Compound; Space group; Case; Functional; Remark; Result
tetragonal Cu2LaCa2; #127; -; r2SCAN; metallic, and in good metals electrons carry most of the heat; "bulk over shear modulus 2.12; longitudinal sound speed 3.79 km/s; transverse sound speed 2.04 km/s; mean sound speed 2.28 km/s; Debye temperature 227 K; minimum lattice thermal conductivity 0.49 W/(m K)"
hexagonal GaMn6ScGe5; #187; -; r2SCAN; -; bulk modulus 131 GPa
monoclinic CrCaF5; #14; -; r²SCAN+U; -; mean electron mass 2.00 m_e
tetragonal RhFeHf2; #123; -; r2SCAN; -; "colour CIELAB (L*) 73; colour CIELAB (a*) 2; colour CIELAB (b*) 1; colour CIELAB (C*) 2"
orthorhombic Ga6Ru5Mg; #71; 99Ru Mössbauer spectrum; r2SCAN; -; mean isomer shift against Ru metal -0.64 mm/s
monoclinic Sn4Mg3Ba2; #12; -; r2SCAN; -; states at the Fermi level 0.30 per eV per atom
rhombohedral HgFr4As2; #166; -; r²SCAN+rVV10 shifted to the HSE06 gap; -; "refractive index at 589 nm (across c) 2.96; refractive index at 589 nm (along c) 3.66"
tetragonal GaInYLa; #99; -; r2SCAN; -; "states at the Fermi level per eV per atom of its element (La 5d) 0.78; states at the Fermi level per eV per atom of its element (La 4f) 0.13; states at the Fermi level per eV per atom of its element (Y 4d) 0.59; states at the Fermi level per eV per atom of its element (In 5s) 0.054; states at the Fermi level per eV per atom of its element (In 5p) 0.33; states at the Fermi level per eV per atom of its element (Ga 4s) 0.057"